Simulation summary

Formula & Symmetry & Case & Method & Remark & Result & observed \\
\hline
ordered ZrWAl$_{0.75}$Ga$_{0.25}$ & Amm2 & - & HSE12+SOC & - & calculated band gap 0.00 eV & - \\
MgPd$_{5}$As & P4/mmm & - & HSE06 & - & cell volume per atom 15.7 Å3/atom & - \\
ZnHfO$_{3}$ & R$\bar{3}$ & - & PBEsol & - & frequency of the lowest Γ-point optical mode (negative values denote imaginary frequencies) 107.2 1/cm; average electronic part of the relative permittivity 4.774; zero-frequency electronic refractive index (directional average) 2.185; optical birefringence (extraordinary minus ordinary) -0.132 & - \\
SnPb$_{4}$Se$_{4}$Te & R3m & - & r2SCAN & doubtful & hole effective mass (harmonic mean over directions) 0.108 m₀ & - \\
AuMgCu2 & P4/mmm & - & OFR2 & - & ΔE$_{f}$ -0.20 eV per atom & - \\
ZrO$_{2}$ & Pca2$_{1}$ & - & HSE06 & - & calculated band gap 5.52 eV & ZrO2 (phase not stated): band gap = 5.8 eV (gate oxide) \\
Ca$_{2}$MgSbAs & Cmc2$_{1}$ & - & HSE06 & - & calculated band gap 1.20 eV & - \\
MoPtAl2 & P4/mmm & on the lattice of MoCuAl2 & SevenNet-l3i5 (machine-learned potential) & without LO-TO splitting & highest Γ-point phonon frequency 317 1/cm & - \\
ordered K$_{0.5}$Li$_{0.5}$BeP & P$\bar{3}$m1 & - & r2SCAN & - & average electron effective mass 0.55 m₀ & - \\
Ba$_{2}$ZnGe & Fm$\bar{3}$m & - & PBEsol+SOC & - & mean density of states in a window of roughly ±0.2 eV centred on E$_{F}$ 0.151 states/eV per atom; ⟨v$_{F}$⟩ 4.367 10⁵ m/s & - \\
CuIn$_{2}$ & Fm$\bar{3}$m & - & r2SCAN & - & theoretical density 7.811 g/cm³; mean nearest-neighbor separation 2.725 Å; cell length a 6.294 Å; mean bond length between the Cu site and its 8 nearest neighbours 2.725 Å & - \\
AgInSe$_{2}$ & R$\bar{3}$m & +1.5% biaxial strain in the (11-20) plane & optB88-vdW & - & mean density of states in a window of roughly ±0.2 eV centred on E$_{F}$ 0.332 states/eV per atom; ⟨v$_{F}$⟩ 3.770 10⁵ m/s & - \\
HfTeSe$_{2}$S$_{2}$ & P$\bar{1}$ & - & r2SCAN+D3(BJ) & - & theoretical density 5.800 g/cm³; mean nearest-neighbor separation 2.615 Å; cell length a 7.121 Å; b-axis length 7.179 Å; lattice parameter c 7.520 Å; average distance from Se to its 3 nearest neighbors 2.726 Å & - \\
CaRhO$_{6}$Cl & P312 & - & PBEsol & doubtful & static ε$_{r}$ 19.6 & - \\
Sc$_{4}$In$_{2}$GaN$_{7}$ & R3m & - & HSE06 & - & calculated lowest direct bandgap 2.763 eV & - \\
La$_{3}$YAg$_{4}$Te$_{8}$ & P1 & - & HISS & - & hole effective mass (harmonic mean over directions) 0.456 m₀; energy of mixing ΔE$_{mix}$ (reference states: YAgTe$_{2}$ and LaAgTe$_{2}$, both in space group P212121) 3.645 meV/atom & - \\
LuScTi$_{2}$O$_{7}$ & C2 & - & HSE06+BSE & doubtful & E$_{b}$ (lowest direct exciton) 1.048 eV; first bright exciton energy E$_{X}$ 4.522 eV; BSE refractive index at 589 nm 2.141 & - \\
ordered Ge$_{0.5}$Si$_{2.5}$N$_{4}$ & F$\bar{4}$3m & - & GW (G0W0@r2SCAN) & - & calculated band gap 5.12 eV & - \\
Cs2Li4Br5Cl & I-42m & +3.6% shear strain between [100] and [001] & r2SCAN & without LO-TO splitting & highest Γ-point phonon frequency 375 1/cm & - \\
V$_{2}$W & I4/mmm & - & HSE06 & - & mean density of states in a window of roughly ±0.2 eV centred on E$_{F}$ 0.926 states/eV per atom; ⟨v$_{F}$⟩ 5.264 10⁵ m/s & - \\
Heusler MnFe$_{2}$Si & - & +1.6% biaxial strain in the (110) plane, other dimensions held & PBEsol & - & mean density of states in a window of roughly ±0.2 eV centred on E$_{F}$ 1.006 states/eV per atom; ⟨v$_{F}$⟩ 1.320 10⁵ m/s; spin polarization ratio near the Fermi energy 97.73 %; largest atomic spin magnetic moment 2.476 μ_B; E$_{strain}$ 9.944 meV/atom; direction-averaged in-plane stress σ$_{ip}$ (positive for tension) 9.084 GPa & - \\
SrPbTi$_{2}$SnO$_{8}$ & Cm & - & LAK & doubtful & average electron effective mass 3.76 m₀ & - \\
Hf3TaP & Pm-3m & - & r2SCAN & - & mean density of states in a window of roughly ±0.2 eV centred on E$_{F}$ 0.533 states/eV per atom & - \\
ordered Hg$_{0.5}$Cd$_{0.5}$Se$_{0.5}$Te$_{0.25}$S$_{0.25}$ & P1 & - & HISS & - & calculated lowest direct bandgap 1.099 eV; hole effective mass (harmonic mean over directions) 0.215 m₀ & - \\
Ca$_{2}$ZnO$_{3}$ & Cmc2$_{1}$ & - & rigid-ion Morse (force field) & - & Voigt–Reuss–Hill shear modulus 24.52 GPa; polycrystalline Young's modulus (Hill) 67.92 GPa; Poisson's ratio (Voigt–Reuss–Hill average) 0.385; longitudinal sound velocity v$_{l}$ (polycrystalline) 6.019 km/s; polycrystalline shear wave velocity 2.602 km/s; Debye temperature from elastic constants 356.5 K & - \\
HfSc$_{3}$Ni$_{2}$ & Fmm2 & - & PBEsol & - & frequency of the lowest Γ-point optical mode (negative values denote imaginary frequencies) 75.12 1/cm & - \\
KMgCuS2 & P2/c & - & MS-B86bl & doubtful & hole effective mass (harmonic mean over directions) 1.078 m₀ & - \\
BaPbF4 & P4/mmm & - & PBEsol & - & elastic modulus C$_{13}$ 51.72 GPa; elastic modulus C$_{33}$ 105.3 GPa; elastic modulus C$_{44}$ 22.65 GPa; Poisson's ratio (Voigt–Reuss–Hill average) 0.342; longitudinal sound velocity v$_{l}$ (polycrystalline) 3.990 km/s; polycrystalline shear wave velocity 1.957 km/s & - \\
ordered Sc$_{0.5}$In$_{0.5}$N & R$\bar{3}$m & - & PBEsol & - & Debye temperature from elastic constants 594.7 K & - \\
Ti3TaCN3 & P4/mmm & - & PBEsol & without LO-TO splitting & highest Γ-point phonon frequency 687 1/cm & - \\
LiCdPTe$_{4}$ & I$\bar{4}$ & -2.4% uniaxial strain along [110], other dimensions held & HSE06 & - & mean nearest-neighbor separation 2.546 Å; shortest Cd–neighbor distance in the first coordination shell 2.826 Å; maximum distance from Cd to its first-shell neighbors 2.831 Å & - \\
Zr$_{3}$GaC & Pm$\bar{3}$m & - & PBEsol & - & mean density of states in a window of roughly ±0.2 eV centred on E$_{F}$ 0.463 states/eV per atom; Voigt–Reuss–Hill shear modulus 82.39 GPa; polycrystalline Young's modulus (Hill) 208.1 GPa; elastic modulus C$_{11}$ 302.8 GPa; elastic modulus C$_{12}$ 67.79 GPa; elastic modulus C$_{44}$ 64.75 GPa & - \\